Computed values

Task: estimate the PET-MAD (on structures that it relaxed, not DFT) result for a (100) slab of PtPb2 (I4/mcm).
Answer: activation energy for dissociative chemisorption of H2S(g) (ML potential energies and geometries) 0.00 eV and H2S dissociation barrier from the adsorbed state, with energies and relaxed structures from a machine-learned interatomic potential 0.25 eV